First-principles data

compound; case; theory; Sb–O bond distance to the ligand [Å]; length of the shortest Sb–OH bond [Å]; longest Sb–O(hydroxo) distance [Å]
Sb(H₃SiO₄)(OH)₅⁻ (aq); "octahedral, singlet, ligand bound by 1 O, protonated at O ×3; ligand, in any protonation state: silicate"; B3LYP-D4/C-PCM with no outer waters; 2.023; 2.002; 2.030